Simulation summary

| Formula | Space group | Functional | Maximum magnetic moment on an individual atom [μB] | Saturation magnetic polarisation J_s [T] | E(lowest non-FM order) − E(FM) [meV per magnetic atom] |
|---|---|---|---|---|---|
| RaMn2Bi2 | I4/mmm | r²SCAN+rVV10 | 4.27 | 0.00 | -263 |